Simulation summary

At the r²SCAN level, TaTi₃N₄ (R-3m) shows a heat of formation of -1.7 eV atom⁻¹. At the r²SCAN level, MoCsBr₄ (R3m) shows a κ-weighted median phonon MFP (r2SCAN, BTE, 300 K) of 7.8 nm and a four-phonon scattering rate of heat-carrying phonons normalized to their total rate at 300 K (Boltzmann equation, r2SCAN functional) of 19.1 %. According to HSE, Pd₃K₂Te₄ (Fddd) has a magnetization M of 0.0 μB/atom. According to r2SCANh, LaSbS3 (P21/m) (remark: without LO-TO splitting) has a maximum zone-center phonon frequency (no LO-TO splitting) of 378 cm^-1. According to r2SCAN+rVV10, PdRb₂As₂ (Cmcm) has a theoretical band gap E_g of 1.0 eV. At the HSE level, VTe4 (P4/mcc) shows a theoretical lowest direct bandgap of 0.64 eV. According to Boltzmann equation in r2SCAN, RhYB₂O₆ (C2/c) has a wave-like tunneling fraction of the lattice thermal conductivity at 300 K from the Boltzmann transport equation with r2SCAN of 3.51 %, a lattice thermal conductivity anisotropy ratio κ_max/κ_min at 300 K (BTE, r2SCAN) of 1.34, a minimum over directions of the lattice thermal conductivity κ_l at 300 K from r2SCAN Boltzmann transport of 11.06 W/m·K, a mean relative spectral width of the phonon modes at 300 K from Boltzmann transport theory at the r²SCAN level of 1.67 % and a κ_l,avg (300 K, phonon BTE, r2SCAN) of 12.38 W/m·K. At the r²SCAN level, LaNiBi (F-43m) (temperature: 300) shows a c-axis lattice thermal conductivity at 300 K from the Boltzmann transport equation with r2SCAN of 3.40 W/m·K.